* triclinic AuGaTe3 (P-1): PET-OMat-S+D3(BJ) (machine-learned potential) average volume per atom 28.3 A^3/atom
* BaO6Br2 (C2/c), neutral Ba vacancy, 36-atom cell, from the pure elements: GGA-PBEsol ΔEf 11.57 eV
* Gd2O3, (0001) film, about 12 Å thick: GGA-PBEsol largest local spin magnetic moment μ_spin 6.777 Bohr magnetons
* (110)-oriented tetragonal CoNiCuAl3 surface (P4mm), 4.1 Å thick film: HSE electronic DOS in a window of about ±0.2 eV centered on the Fermi energy 0.318 states/eV per atom, spin polarization near the Fermi level -10.22 %, largest local spin magnetic moment μ_spin 1.740 Bohr magnetons
* hexagonal Hf2TiAl3 (P6_3/mmc): MACE-MPA-0 (machine-learned potential) (remark: without LO-TO splitting) maximum zone-center phonon frequency (no LO-TO splitting) 355 1/cm
* cubic NaAg3ZrSe4 (P-43m): GAM bulk modulus B 21 GPa
* rhombohedral Nb2V3Fe (R-3m), Mn at the Fe position (Mn_Fe), substituted fraction x = 1/4: DFT-LDA electronic DOS in a window of about ±0.4 eV centered on the Fermi energy 0.995 states/eV per atom
* Sc8P3Te3S (R-3m), neutral Te-on-Sc antisite (5-fold site), 30-atom cell: r²SCAN electronic DOS in a window of about ±0.4 eV centered on the Fermi energy 0.425 states/eV per atom
* beta-TeI (C2/m), two-dimensional crystal, number of layers: 1: rVV10 ionisation energy 5.87 eV
* (110)-oriented tetragonal Pd3CuGa2 surface (P4/mmm), 8.9 Å thick film: TM electron work function 4.79 eV
* monoclinic Mg2CdHgSe4 (Cm): GGA-PBEsol aggregate shear-wave velocity VS 1.689 km s⁻¹, Debye characteristic temperature from elastic data 188.2 K
* monoclinic PtPd2Ag6 (C2/m): r²SCAN electronic DOS in a window of about ±0.4 eV centered on the Fermi energy 0.281 states/eV per atom
* ullmannite-type IrBiTe: r²SCAN average volume per atom 23.6 A^3/atom
* (100)-oriented tetragonal Zr2PdH2 surface (I4/mmm), 4.7 Å thick film: GGA-PBEsol surface energy γ 1.94 J m⁻²
* orthorhombic HfPd8Al2 (Immm), neutral missing Al atom (V_Al), supercell size: 33 atoms, reference: pure elements: HSE (remark: doubtful: it includes the strain energy of another functional's geometry) ΔEf 3.65 eV
* orthorhombic Bi2SeSCl2 (Pmc2_1): GW (G0W0 from PBE) theoretical band gap 2.61 eV